| Crystal | Space group | Case | Functional | Remark | Result |
|---|---|---|---|---|---|
| Ta₃N₅ (amorphous) | - | reaction Ta-N + NH3 → Ta-NH2 + H-N of one molecule with one Ta-N bond, attack at the Ta of one TaN6 unit, on a typical 2.04 Å bond whose leaving N is shared by 4 Ta at 99°, 112° and 127° to it | r2SCAN+rVV10 | a learned potential made the glass; other bonds change too; the attacked bond doesn't fully break | zero-point correction to ETS, with the free gas and the empty glass as reference -0.01 eV; change in zero-point energy on reaction (from the free molecule and the empty glass) 0.12 eV |
| cubic carbon | Fd3̄m, #227 | complex of substitutional Mg and substitutional O, charge state +1, total spin 3/2, point group approx. Cs | DD-PBE0 on HSE06 geometries | the ground state is unsure | sum of C atomic spin populations 2.77 electrons; sum of Mg atomic spin populations 0.13 electrons; sum of O atomic spin populations 0.10 electrons |